DFT results

r2SCAN+SOC run on TlGa4AlP6 (space group P3m1) finished: hole effective mass (harmonic mean over directions) = 0.325 m0
DFT (PBEsol) run on Rb2PdS2 (rubidium palladium sulfide) (space group Immm, No. 71), on the lattice of K2PdS2 finished: minimum optical phonon frequency ω_min at the Γ point (imaginary modes negative) = 67.31 1/cm, orientationally averaged electronic relative permittivity εr,∞ = 5.941, long-wavelength refractive index n∞ averaged over polarisation directions = 2.438
PBEsol+D3 run on Mg2B (magnesium boride) (space group P-3m1, No. 164) (remark: doubtful: it includes the strain energy of another functional's geometry) finished: heat of formation = -0.07 eV per atom
r2SCAN+D3(BJ) run on HgSb2Se2Cl2 (space group C2/m), +1.6% biaxial strain in the (001) plane finished: computed bandgap energy = 1.13 eV
r2SCAN meta-GGA run on CdPb3Se2STe (space group Cm, No. 8) finished: average of the 4 shortest interatomic distances from the Pb site = 3.014 Å
DFT (PBEsol) run on TaPt2Cu (space group Pmmm) finished: speed of sound (shear waves, polycrystal) = 2.393 km/s, Debye temperature from elastic constants = 326.3 K
DFT (PBEsol) run on rock-salt SnSe (space group Fm-3m) finished: lattice parameter a = 5.945 Å, density ρ = 6.248 g cm⁻³, average distance from each atom to its closest neighbor = 2.973 Å, shortest Se–neighbor distance in the first coordination shell = 2.973 Å, maximum distance from Se to its first-shell neighbors = 2.973 Å; vs experimental value: a = 6.023 Å (NaCl type); SnSe (orthorhombic, Pnma): density 6.18 g/cm³
MACE-MPA-0 (machine-learned potential) run on Hf3AuAl3Si2 (hafnium gold aluminum silicide) (space group P-62m, No. 189) (remark: without LO-TO splitting) finished: ω_max(Γ) = 357 1/cm
DFT (PBEsol) run on CsAcTe2 (cesium actinium telluride) (space group R-3m, No. 166) finished: atomic volume = 44.4 A^3/atom
r2SCAN meta-GGA run on intermetallic Mg3RhGa2 (space group Immm, No. 71) finished: minimum optical phonon frequency ω_min at the Γ point (imaginary modes negative) = 81.00 1/cm
DFT (PBEsol) run on ScBiO3 (space group R-3), at 2 GPa (remark: without LO-TO splitting) finished: ω_max(Γ) = 573 1/cm
MACE-MPA-0 (machine-learned potential) run on intermetallic ZnRh2In (space group Fm-3m, No. 225) finished: atomic volume = 15.5 A^3/atom
r2SCAN meta-GGA run on Sr4SeTe3 (space group Cmmm) (remark: without LO-TO splitting) finished: ω_max(Γ) = 159 1/cm
WC run on Ca4Cl5F3 (space group Pm, No. 6) finished: CBM effective mass = 1.12 m0
AM05 run on intermetallic TiNb2Mn3 (space group P4/mmm, No. 123), +0.5% uniaxial strain along [100] finished: N(E) within ~0.2 eV of EF = 0.696 states/eV per atom, near-EF spin polarization = -19.88 %, highest spin magnetic moment among all atomic sites = 0.252 Bohr magnetons
r2SCAN meta-GGA run on intermetallic MgZn5 (space group P-62m, No. 189) (remark: doubtful) finished: atomic volume = 15.9 A^3/atom